DFT results

Compound	System	Functional	Remark	Harmonic ΔG_ads at 200 °C, 10 Pa [eV]	Harmonic ΔG_ads at 300 °C, 10 Pa [eV]	Harmonic ΔG_ads at 400 °C, 10 Pa [eV]
Al(dmap)Cl2 adsorbed on Al-terminated Ni2Al3(10-11)	dmap: 1-dimethylamino-2-propoxide	rev-vdW-DF2	this method missed its lab check on binding energies	-0.68	-0.40	-0.12